Computed values

compound & case & functional & remark & result \\
\hline
F-covered Nb(110) (7.3 F atoms per nm² on the terrace) & etch step *NbF4 + *F → NbF5(g) (the Nb is an adatom, and takes F from the terrace), in-plane supercell area: 1.23 nm2 & RPBE//r2SCAN+rVV10 & not checked against measurements & ΔE$_{rxn}$ (to separated products) 1.67 eV; surface reaction energy before product desorption 0.96 eV; desorption energy (E$_{des}$) of the gas-phase product 0.72 eV; ΔE$_r$ to the lowest-energy adsorbed product found 0.66 eV; ΔE$_{des}$ of the volatile product from its most stable adsorbed configuration located 1.02 eV \\
Si(110), with one H on each top Si atom & reaction GeH4 → GeH3* + H* (opening one of the surface's Si-Si bonds), 1.25 nm² cell & HSE06-D3(BJ)//r2SCAN+rVV10 & not checked against measurements & reaction energy with the products still adsorbed, referenced to the separated reactants 0.56 eV \\
the reaction Al(acac)Cl2* → AlCl2* + acac* on Al/Rh-terminated RhAl(110) & acac: acetylacetonate & r2SCAN+rVV10//rev-vdW-DF2 & this method puts whole depositions too far uphill & energy of reaction with all species adsorbed separately 0.90 eV \\
surface reaction CH$_2$CH_ads → CH$_2$_ads + CH_ads over Mo(111) & - & optB88-vdW//rev-vdW-DF2 & not checked against measurements & energy of reaction with all species adsorbed separately -0.16 eV \\
bare amorphous InGaZnO4 & etch step HBr(g) → Br (on 2 Zn) + H (on 1 O) (HBr splitting its H-Br bond, starting over Ga and O), 1.16 nm² cell & RPBE//r2SCAN+rVV10 & not checked against measurements; one patch of a glass that a learned potential made & reaction energy ΔE$_r$ from the isolated reactants to the product -1.98 eV \\
MoO$_2$Br(ads) → MoOBr(ads) + O(ads) on hexagonal MoSi$_2$(10-11) (Si termination) & - & r2SCAN+rVV10//rev-vdW-DF2 & this method puts whole depositions too far uphill & energy of reaction with all species adsorbed separately -0.02 eV \\
hydroxylated ZrO$_2$(-111) in the monoclinic phase, with 4.5 bridging OH/nm² & reaction C6H11O* + H2O → C6H12O + OH* at a full inhibitor layer of 3-hexyne (bound by hexyne + H* → C6H11*; 3.0 per nm²), 1.33 nm² periodic slab model & optB88-vdW//r2SCAN+rVV10 & r2SCAN+rVV10 missed its lab check on layers' densities and losses & reaction energy with the products still adsorbed, referenced to the separated reactants -0.28 eV; overall reaction energy, separated reactants to separated products 0.84 eV; reaction energy including product desorption, relative to the separated reactants, with the surface annealed 0.67 eV; product desorption energy 1.11 eV \\
the reaction SiH2I2* → SiHI2* + H* on Si-terminated ZrSi2(021) (axes c < a < b) & - & optB88-vdW//rev-vdW-DF2 & not checked against measurements & energy of reaction with all species adsorbed separately -1.19 eV \\
Cu$_2$O(100) model of the Cu native oxide, with 5.6 bridging OH sites per nm² & reaction O-H* + Ta(NMe2)5 → O-Ta(NMe2)4* + HNMe2 (Ta(NMe2)5 = pentakis(dimethylamido)tantalum), 1.43 nm² periodic slab model & HSE06-D3(BJ)//r2SCAN+rVV10 & not checked against measurements & reaction energy with the products still adsorbed, referenced to the separated reactants -2.08 eV; overall reaction energy, separated reactants to separated products -1.30 eV; reaction energy including product desorption, relative to the separated reactants, with the surface annealed -1.94 eV; product desorption energy 0.78 eV \\
amorphous SiO$_2$ with 4.1 OH per 100 Å² of surface & reaction [CHO2]* + Ru(EtCp)2 → EtCp* + [CHO2]Ru(EtCp) (Ru(EtCp)2 = bis(ethylcyclopentadienyl)ruthenium) at a full inhibitor layer of HCOOH (bound by HCOOH + OH* → CHO2* + H2O; 4.1 per nm²), less one molecule per cell,, 1.45 nm² periodic slab model & HSE06-D3(BJ)//r2SCAN+rVV10 & not checked against measurements; one patch of a glass that a learned potential made; the slab has a lower form & reaction energy with the products still adsorbed, referenced to the separated reactants 1.61 eV \\
elementary step SiCl$_3$* → SiCl$_2$* + Cl* on the Si-terminated (011) surface of PtSi (axes b < a < c) & - & r2SCAN+rVV10//rev-vdW-DF2 & not checked against measurements & energy of reaction with all species adsorbed separately -0.33 eV \\
dissociation of adsorbed cyclo[CH(SiH$_3$)CHCHCHCH] into adsorbed Cp and SiH$_3$ on the Si-terminated TiSi(210) surface (lattice parameters b < c < a) & - & optB88-vdW//rev-vdW-DF2 & not checked against measurements & energy of reaction with all species adsorbed separately -0.63 eV \\
decomposition of adsorbed SiClN(C(CH$_3$)(NCH$_3$))(CH$_3$) to adsorbed N,N'-dimethylacetamidinate and adsorbed SiCl over Si-terminated NiSi$_2$(111) & Me-amd: N,N'-dimethylacetamidinate & optB88-vdW//rev-vdW-DF2 & not checked against measurements & energy of reaction with all species adsorbed separately 0.14 eV \\
elementary step CHOH* → HCO* + H* at the Al/Ir-terminated (110) surface of IrAl & - & r2SCAN+rVV10//rev-vdW-DF2 & not checked against measurements & energy of reaction with all species adsorbed separately -0.65 eV \\
reaction PhEt* → cyclo[C(CHCH3)CHCHCHCHCH]* + H* on Ru(10-11) & PhEt: ethylbenzene & optB88-vdW//rev-vdW-DF2 & not checked against measurements & energy of reaction with all species adsorbed separately -0.63 eV \\
*CH$_3$CCH$_2$ → *CH$_3$CCH + *H over W(110) & - & RPBE//rev-vdW-DF2 & not checked against measurements & energy of reaction with all species adsorbed separately -1.44 eV \\
elementary step CH$_3$CH$_2$CH$_2$* → CH$_3$CHCH$_2$* + H* at the Al/Sc-terminated (111) surface of Al$_3$Sc & - & r2SCAN+rVV10//rev-vdW-DF2 & not checked against measurements & energy of reaction with all species adsorbed separately 0.03 eV \\
elementary step Ru(C$_2$H$_5$)F$_4$* + * → Ru(C$_2$H$_4$)F$_4$* + H* on RuAl(100) with Al termination & - & RPBE//rev-vdW-DF2 & this method puts whole depositions too far uphill & energy of reaction with all species adsorbed separately 0.13 eV \\
bare (0001) surface of α-Al$_2$O$_3$ & reaction MoF6 → MoF5* + F* (dissociative adsorption), 1.37 nm² simulation cell & r2SCAN+rVV10 & not checked against measurements & reaction energy ΔE, separated reactants → product, at the most favorable site found -3.82 eV \\
elementary step CHCHN* → CCHN* + H* at the Al/Ni-terminated (110) surface of NiAl & - & r2SCAN+rVV10//rev-vdW-DF2 & not checked against measurements & energy of reaction with all species adsorbed separately 0.45 eV \\
ligand dissociation (Ti(CH$_3$CH(CH$_2$)CH$_3$)(CH$_3$)Cl$_2$* → Ti(CH$_3$)Cl$_2$* + CH$_3$CH(CH$_2$)CH$_3$*) on the Al termination of γ-TiAl(110) & - & optB88-vdW//rev-vdW-DF2 & this method puts whole depositions too far uphill & energy of reaction with all species adsorbed separately 0.28 eV \\
the reaction CCCCC* → CCCC* + C* on Ir(211) & - & rev-vdW-DF2 & not checked against measurements & energy of reaction with all species adsorbed separately -0.45 eV \\
CH$_3$I* → CH$_3$* + I* on C49 TiSi$_2$(021) (Si-terminated, a < c < b setting) & - & RPBE//rev-vdW-DF2 & not checked against measurements & energy of reaction with all species adsorbed separately -1.78 eV \\
elementary step SiH$_3$CH$_3$* → SiH$_2$CH$_3$* + H* on the Si-terminated (011) surface of MnP-type RhSi (axes b < a < c) & - & rev-vdW-DF2 & not checked against measurements & energy of reaction with all species adsorbed separately -1.06 eV \\
elementary step Si$_2$H$_6$* → SiH$_3$SiH$_2$* + H* at the Co/Si-terminated (100) surface of CoSi & - & rev-vdW-DF2 & not checked against measurements & energy of reaction with all species adsorbed separately -0.50 eV \\
clean Si(001)-2×1 & reaction BH3(g) → BH2* + H* (dissociative adsorption; BH2 goes to the As atom and H to the Si atom) at the two atoms of one dimer (bare Si and bare As), 2.36 nm² cell & rev-vdW-DF2//r2SCAN+rVV10 & not checked against measurements; other bonds change too & overall reaction energy, from the separated reactants to the product -1.59 eV \\
conversion of Al(N(CH$_3$)$_2$)2 and TaI$_5$ into Al(N(CH$_3$)$_2$)2I and TaI$_4$ (all adsorbed) on the aluminum-terminated (110) face of Al$_3$Ta & - & optB88-vdW//rev-vdW-DF2 & this method puts whole depositions too far uphill & energy of reaction with all species adsorbed separately -1.83 eV \\
hydroxylated tetragonal SrTiO3(001), SrO-ended, with 3.3 OH that bridge two Sr and 3.3 lattice OH per nm² & etch step *Sr + *OH + HI(g) → *Sr-I + H2O(g) (HI turning OH into H2O, with its I going to Sr), in-plane supercell area: 1.21 nm2 & r2SCAN+rVV10 & not checked against measurements; the surface is metastable, as it has a lower form & overall reaction energy, separated reactants to separated products -1.32 eV \\
reaction SiN(C(CH3)(NCH3))(CH3)* → Me-amd* + Si* on Ru/Si-terminated CsCl-type RuSi(110) & Me-amd: N,N'-dimethylacetamidinate & optB88-vdW//rev-vdW-DF2 & not checked against measurements & energy of reaction with all species adsorbed separately 0.22 eV \\
the reaction Rh(MeCp)(chd)* → Rh(MeCp)* + chd* on Rh(111) & chd: 1,3-cyclohexadiene & r2SCAN+rVV10//rev-vdW-DF2 & this method puts whole depositions too far uphill; the slab's lower magnetic state isn't used & energy of reaction with all species adsorbed separately -2.34 eV \\
a-SiCN:H with 21 at.% H (modeled as Si$_{46}$N$_{32}$C$_{26}$H$_{28}$) & reaction Si-N + HF → Si-F + H-N of one molecule with one Si-N bond, reaction at one 1.79 Å bond selected for a low product state, where the attacked Si has 1 H and 3 N ligands and the departing N binds 3 Si at 89° and 120° to that bond & rev-vdW-DF2 on r2SCAN+rVV10 geometries & the same calculation in r2SCAN+rVV10 missed its lab check on reaction energies; the glass is a bond-switching model; this glass's gap and easiest reactions may be those of defects & reaction energy relative to the gas-phase molecule and the pristine glass (negative = exothermic) -1.95 eV \\
clean Si(001)-(2×1) apart from the reaction site & reaction Br* + H* → HBr(g) (recombinative desorption) at neighbouring atoms of two dimers in one row (Si-Br and Ge-H), 2.36 nm² simulation cell & HSE06-D3(BJ)//r2SCAN+rVV10 & not checked against measurements; a state with two lone dangling bonds may have a lower, spin-polarized form & reaction energy with products at infinite separation 2.36 eV \\